Simulation summary

We ran DFT (r2SCAN) on the Co_Al defect at the Σ9 (221)[1-10] symmetric tilt GB in CsCl-type RuAl (solute coverage 1.25 atoms/nm²) (remark: not checked against measurements) and found that its segregation energy from the same sort of site in bulk RuAl (negative if bound) (most stable site) is -0.19 eV.